DFT results

Formula	Space group	Method	Mean phonon frequency ⟨ω⟩ for Ca atoms [1/cm]	Mean phonon frequency ⟨ω⟩ for N atoms [1/cm]	Mean phonon frequency ⟨ω⟩ for H atoms [1/cm]
Ca2HN	Fd-3m	r2SCAN	214	385	667